formula; space group; theory; result
Ag8Ru8O27; P1, #1; r2SCAN meta-GGA; "mass per unit volume 6.93 g cm⁻³; energy above the lowest-energy combination of other phases 15 meV/atom; cohesive energy (E_coh) 4.23 eV/atom; DOS at the Fermi level 0.33 per eV per atom"
tristrontium aluminate; I4/mmm, #139; r2SCAN meta-GGA; "mass per unit volume 4.83 g cm⁻³; energy above the lowest-energy combination of other phases 43 meV/atom; cohesive energy (E_coh) 5.86 eV/atom"